DFT results

When Zr2PbGeS6Se2 (space group Cm, no. 8) is calculated with r2SCAN+D3(BJ), the shortest distance from Zr to its first shell of neighbours is 2.615 Å and the longest distance from Zr to its first shell of neighbours is 2.865 Å.